Simulation summary

interstitial H near the SiO2/GaN interfaces on both polar faces, 5.0 Å into the GaN from interface 1, the Ga face, (0001), of GaN against SiO2, bonded to 1 N at charge +1, bonded to 3 Ga at charge -1 / HSE06 (remark: one site in one model; a metastable level; this method missed its lab check) / vertical level above valence band of GaN (charge 0 to -1): 2.95 eV / relaxation energy after the vertical transition (charge 0 to -1): 1.04 eV / vertical level above valence band of GaN (charge -1 to 0): 1.05 eV / relaxation energy after the vertical transition (charge -1 to 0): 0.86 eV / mass-weighted displacement ΔQ between the charge states (0/-1): 2.2 amu^½ Å
interstitial H near the interface of Al2O3 on GaN(0001), 3.7 Å into the amorphous Al2O3 from interface 1, the Ga face, (0001), of GaN against Al2O3, bonded to 1 O at charge +1, bonded to 2 Al at charge -1 / HSE06 (remark: one site in one model; a metastable level; this method missed its lab check; includes rebonding) / vertical level above valence band of GaN (charge 0 to -1): 3.59 eV / relaxation energy after the vertical transition (charge 0 to -1): 2.62 eV / mass-weighted displacement ΔQ between the charge states (0/-1): 7.0 amu^½ Å